Simulation summary

Formula	Case	Method	Remark	Result
amorphous SiO2 with 4.1 OH/nm²	reaction [CH3O3S]* + Hf(NMe2)4 → NMe2* + [CH3O3S]Hf(NMe2)3 (Hf(NMe2)4 = tetrakis(dimethylamido)hafnium) at a full inhibitor layer of methanesulfonic acid (bound by MeSO3H + OH* → CH3SO3* + H2O; 3.4 per nm²), cell footprint 1.45 nm², gas pressure set to 10 Pa	transition-state theory on rev-vdW-DF2//r2SCAN+rVV10	not checked against measurements; an unconfirmed saddle; one patch of a glass that a learned potential made; the separated products may be too high; the slab has a lower form; with estimated vibrations	log10 of the net turnover frequency in s⁻¹ at 150 °C, neglecting competing reactions -8.3; log10 of the net turnover frequency in s⁻¹ at 250 °C, neglecting competing reactions -7.7; log10 of the net turnover frequency in s⁻¹ at 350 °C, neglecting competing reactions -7.3
bare (0001) face of ruthenium	reaction RuO4 → RuO3* + O* at a full inhibitor layer of hexafluoroacetylacetone (enol) (bound by Hhfac → C5HO2F6* + ½ H2; 2.5 per nm²), less one molecule per cell,, cell footprint 1.57 nm², gas pressure set to 10 Pa	transition-state theory on optB88-vdW//r2SCAN+rVV10	not checked against measurements; from a constrained structure, not a true saddle; the inhibitors move aside, over an unknown barrier; with estimated vibrations	log10 of the net turnover frequency in s⁻¹ at 150 °C, neglecting competing reactions 4.1; log10 of the net turnover frequency in s⁻¹ at 250 °C, neglecting competing reactions 3.7; log10 of the net turnover frequency in s⁻¹ at 350 °C, neglecting competing reactions 3.3
amorphous HfO2 with 6.7 OH/nm²	reaction C6H13S* + H2O → HexSH + OH* at a full inhibitor layer of hexanethiol (bound by HexSH + OH* → C6H13S* + H2O; 4.2 per nm²), cell footprint 1.19 nm², gas pressure set to 10 Pa	transition-state theory on optB88-vdW//r2SCAN+rVV10	r2SCAN+rVV10 missed its lab check on layers' densities and losses; one patch of a glass that a learned potential made; the loss may only thin the layer	log10 of the net turnover frequency in s⁻¹ at 150 °C, neglecting competing reactions -1.8; log10 of the net turnover frequency in s⁻¹ at 250 °C, neglecting competing reactions -1.2; log10 of the net turnover frequency in s⁻¹ at 350 °C, neglecting competing reactions -0.7; log10 of the net turnover frequency in s⁻¹ at 450 °C, neglecting competing reactions -0.4
bare TiN(100)	reaction imidazole → C3H3N2* + H* (by C-H scission, with the H going to the surface's N), 1.16 nm² cell, gas at 10 Pa	transition-state theory on r2SCAN+rVV10	this method missed its lab check on sticking probabilities; its electronic state is in doubt; the product can fall back, so it assumes a further step that takes 1 s; with estimated vibrations	log10 of the net turnover frequency in s⁻¹ at 150 °C, neglecting competing reactions -8.2; log10 of the net turnover frequency in s⁻¹ at 250 °C, neglecting competing reactions -9.0; log10 of the net turnover frequency in s⁻¹ at 350 °C, neglecting competing reactions -9.6; log10 of the net turnover frequency in s⁻¹ at 450 °C, neglecting competing reactions -10.0